- MgZn3O4 (Pm), Ni substituting for Zn (site 2 of 6), 1 in 12: PBEsol substitutional energy 2.43 eV
- HfZr3Se4Te4, sheet: PBE calculated band-gap energy 0.00 eV
- Hf2ZrCN (R3m), oxygen-on-nitrogen substitution, 1 in 7: PBE unit-cell edge length a 3.281 Å, c 23.58 Å, average bond length at the dopant site (6 nearest neighbors) 2.335 Å, relative change in volume per atom -0.145 %
- Re2Cr (P-3m1), (0001) slab, 13.1 Å film: PBE (remark: doubtful) electronic density of states near the Fermi level (within about 0.2 eV) 1.049 states/eV per atom
- MgZnO2 (C2/m), (010) slab, 7.6 Å film: PBE surface energy 1.72 J m⁻²
- RhAuPb4 (I422), (100) slab, 13.9 Å film: PBEsol electronic density of states near the Fermi level (within about 0.2 eV) 0.510 states/eV per atom
- K2BrI (P4/mmm), (110) slab, 14.8 Å film: HSE06 EA 1.68 eV
- Cs2AgCuO2 (C2/m), (010) slab, 5.9 Å film: revPBE (remark: doubtful: it includes the strain energy of another functional's geometry) surface energy 0.17 J m⁻²